First-principles data

cubic Sn₂Ru₃NiMg₂ (F4̄3m); DFT-r2SCAN; computed band gap E_g: 0.00 eV
α-CoI₂; DFT-HSE06; computed band gap E_g: 2.75 eV